Compound; Case; Method; Remark; ZPE correction to E_a,fwd with ordinary hydrogen (protium) [eV]; ZPE correction to E_a,fwd with D in place of H [eV]; Zero-point vibrational energy correction to the reverse activation barrier, ordinary hydrogen (¹H) [eV]; Zero-point energy correction to the reverse barrier for deuterium [eV]; ZPE correction to the reaction energy (H) [eV]; ZPE correction to the reaction energy (D) [eV]
intact Si–O bond near the amorphous HfO2/amorphous SiO2 interface; 1.3 Å into the amorphous SiO2 from interface 1, total charge 0, reaction: Si-O + H2 → Si-H + H-O; DFT-r2SCAN; "one path at one site in one model; the products have a lower arrangement; only H's modes are counted; not checked against measurements"; 0.096; 0.068; -0.140; -0.099; 0.236; 0.167
V_O near the interface of amorphous HfO2 deposited on monolayer MoS2; 1.1 Å into the amorphous HfO2 from interface 1, total charge 0, reaction: the O vacancy + H2 → 2 H on its cations; r2SCAN+rVV10; "one path at one site in one model; the path may cross electronic states; only H's modes are counted, with one too many at the saddle; not checked against measurements"; -0.049; -0.035; 0.009; 0.006; -0.058; -0.041